First-principles data

At the DFT (PBEsol) level, yttrium iron oxide (Y2Fe2O5) (No. 84) (remark: without LO-TO splitting) shows an ω_max(Γ) of 616 cm⁻¹.